First-principles data

crystal	symmetry	case	theory	remark	result	expt.
Al₈Fe₄Hf	I4/mmm	under 5 GPa pressure	PBEsol	-	volume 13 Å³/atom	-
Ca₃Ga₃O₁₄Sn₂V	P321	lattice fixed to that of Ca₃Al₃Sn₂VO₁₄	HSE06	-	calculated smallest direct gap 3.231 eV; median energy of the optical transitions 9.216 eV	-
Ta8CoPd3	P4/mmm	-	EAM (force field)	doubtful: it relaxed to a cell whose proportions differ from the given one's by over 8%; without LO-TO splitting	highest zone-center phonon 243 cm-1	-
FeGaU	P-62m	-	PBEsol	-	lattice constant a 6.433 Å; lattice constant c 3.916 Å; density 12.91 g/cm³; mean distance to the nearest neighbour 2.568 Å; shortest distance from Fe to its first shell of neighbours 2.479 Å; longest distance from Fe to its first shell of neighbours 2.743 Å	a = 6.725 Å (Fe2P type)
Co₃Ru	P-6m2	-	r²SCAN+SOC	-	magnetic moment 1.2 μB/atom	-
sodium disulfide	Cmce	+0.75% [100]/[010] shear strain	vdW-DF-cx	-	hole mass (harmonic mean over directions) 1.546 m_e	-
CuInSn	P4mm	-	PBEsol	-	lattice constant a 3.180 Å; lattice constant c 12.02 Å; density 8.120 g/cm³; mean distance to the nearest neighbour 2.880 Å; shortest distance from Cu to its first shell of neighbours 2.797 Å; longest distance from Cu to its first shell of neighbours 3.604 Å	-
Nb₁₁Ta	Cmmm	-	r2SCAN	-	density 9.234 g/cm³; mean distance to the nearest neighbour 2.851 Å; lattice constant a 4.674 Å; lattice constant b 14.03 Å; lattice constant c 6.597 Å; mean distance from the Ta site to its 8 nearest neighbours 2.868 Å	-
Hf2ZrNi4Ge2Si2	Immm	-	HSE06	-	volume 14 Å³/atom	-
AlAsGaN	Pmm2	-	SCAN+rVV10	doubtful: it includes the strain energy of another functional's geometry	formation energy -0.5 eV/atom	-
NSc₄Ti₂	I4/mmm	-	MVS	-	density of states within about 0.2 eV of the Fermi level 0.900 states/eV per atom; spin polarisation near the Fermi level -23.86 %; largest spin moment on one atom 1.421 μB	-
C₂KO₂Rb	Cmcm	uniaxial strain ε = -1.5% along [010]	r2SCAN	-	volume 17 Å³/atom	-